First-principles data

[vdW-DF-C09] Ca2 Mg3 Pd2 in C2/m, #12 (remark: doubtful: it includes the strain energy of another functional's geometry): formation energy = -0.53 eV/atom
[HSE06] Br1 Cs1 O6 Pd1 in P312, #149: formation energy = -0.15 eV/atom